formula & symmetry & system & method & remark & result \\
\hline
θ-Al2O3 & C2/m & N on O's site next to interstitial H, charge -1, spin 1/2, on the O site with 3 Al at a mean 1.83 Å, about Cs symmetry, nucleus: O with 3 Al at 1.79 to 1.86 Å, 2.39 Å from the atom with the most spin, mean of 2 alike & DD-PBE0 on HSE06 geometries & this charge is never the stable one & isotropic ¹⁷O hyperfine constant A$_{iso}$ -67.9 MHz; ¹⁷O dipolar hyperfine coupling T (A∥ = a$_{iso}$ + 2T) -4.86 MHz; ¹⁷O quadrupolar coupling constant C$_{Q}$ 2.92 MHz; ∫(ρ↑ − ρ↓) dV over the atom's Voronoi cell 0.038 electrons \\
monoclinic hafnium dioxide & P2$_{1}$/c & Ca$_{Hf}$, charge -1, spin 1/2, about C1 symmetry, nucleus: O with 3 Hf at 2.04 to 2.16 Å, 2.65 Å from the atom with the most spin & PBEsol on HSE06 geometries & this charge is never the stable one & isotropic ¹⁷O hyperfine constant A$_{iso}$ -8.02 MHz; ¹⁷O dipolar hyperfine coupling T (A∥ = a$_{iso}$ + 2T) -17.1 MHz; ¹⁷O quadrupolar coupling constant C$_{Q}$ -1.65 MHz; ∫(ρ↑ − ρ↓) dV over the atom's Voronoi cell 0.109 electrons \\
monoclinic zirconium oxide & P2$_{1}$/c & Ba$_{Zr}$, charge -1, spin 1/2, about C1 symmetry, nucleus: O with 2 Zr at 2.01 to 2.08 Å, 1 O at 2.05 Å and 1 Ba at 2.46 Å, 2.05 Å from the atom with the most spin & r2SCAN on HSE06 geometries & this charge is never the stable one; in a test radical the isotropic part was over 25% off the all-electron value & isotropic ¹⁷O hyperfine constant A$_{iso}$ -84.6 MHz; ¹⁷O dipolar hyperfine coupling T (A∥ = a$_{iso}$ + 2T) -72.3 MHz \\